Simulation summary

BC2O [Pmm2] / revPBE (remark: doubtful: it relaxed to a cell whose proportions differ from the given one's by over 8%) / ΔHf: -0.19 eV per atom
GeSi5 [I-4m2], at 4 GPa / PET-OMAD-S (machine-learned potential) / V/N: 19.6 Å³/atom
Mn6InGeC2 [P4/mmm] / MACE-MPA-0 (machine-learned potential) (remark: without LO-TO splitting) / highest optical phonon frequency at Γ: 587 1/cm
MnFeP2O8 [Pmc21] / PBE+U / total magnetic moment per atom: 0.00 μ_B/atom
Mg3GaC [Pm-3m] / GGA-PBE / ΔHf: 0.11 eV per atom
Mg3MnZn2O6 [P3m1] / MACE-MPA-0 (machine-learned potential) (remark: not the ground state) / isotropic shear modulus μ (Hill approximation): 39.39 GPa / Young's modulus (Voigt–Reuss–Hill average): 106.7 GPa / single-crystal elastic constant C11: 185.4 GPa / single-crystal elastic constant C12: 104.8 GPa / single-crystal elastic constant C13: 90.30 GPa / single-crystal elastic constant C33: 164.8 GPa
germanium disulfide-II, (110) biaxial strain, ε = -1.5% / GGA-PBEsol / strain along the (110) plane normal: 1.639 %
rhodium [Fm-3m] / GGA-PBEsol / electronic DOS in a window of about ±0.2 eV centered on the Fermi energy: 1.259 states/eV per atom / Fermi-surface average of vF: 6.247 10⁵ m/s / melting point: 2220 K [observed: melting point = 2239 K (fcc)]